r2SCAN predicts that Y3Co2 (space group Pnnm) has a largest site-resolved magnetic moment of 1.47 Bohr magnetons, a volume magnetization μ_0M of 0.06 T, an absolute spin polarisation at the Fermi level of 22 % and an E(lowest non-FM order) − E(FM) of -23 meV per magnetic atom. r2SCAN gives ZrMnFe4 (space group F-43m) a largest site-resolved magnetic moment of 3.71 Bohr magnetons, a volume magnetization μ_0M of 1.70 T, an absolute spin polarisation at the Fermi level of 60 % and an E(lowest non-FM order) − E(FM) of 130 meV per magnetic atom. r2SCAN+U gives Cr3GeO6 (space group R-3) a largest site-resolved magnetic moment of 2.42 Bohr magnetons, a volume magnetization μ_0M of 0.00 T and an E(lowest non-FM order) − E(FM) of -63 meV per magnetic atom. r2SCAN+rVV10 gives Mn3ScO5H (space group C2/m) a largest site-resolved magnetic moment of 3.84 Bohr magnetons, a volume magnetization μ_0M of 0.00 T and an E(lowest non-FM order) − E(FM) of -248 meV per magnetic atom. r2SCAN predicts that Cs2Cu2F9 (space group P4/mmm) has a largest site-resolved magnetic moment of 0.32 Bohr magnetons, a volume magnetization μ_0M of 0.04 T and an E(lowest non-FM order) − E(FM) of 0.0 meV per magnetic atom. r2SCAN+U gives Tl7Mn2F11 (space group Pmm2) a largest site-resolved magnetic moment of 4.25 Bohr magnetons, a volume magnetization μ_0M of 0.00 T and an E(lowest non-FM order) − E(FM) of -22 meV per magnetic atom. r2SCAN predicts that Na5EuO4 (space group P-42m) (remark: the magnetic order is undecided) has a largest site-resolved magnetic moment of 5.97 Bohr magnetons, a volume magnetization μ_0M of 0.45 T and an E(lowest non-FM order) − E(FM) of 0.0 meV per magnetic atom. r2SCAN predicts that Ni2MnSi (space group I4/mmm) has a largest site-resolved magnetic moment of 3.54 Bohr magnetons, a volume magnetization μ_0M of 1.18 T, an absolute spin polarisation at the Fermi level of 34 % and an E(lowest non-FM order) − E(FM) of 24 meV per magnetic atom.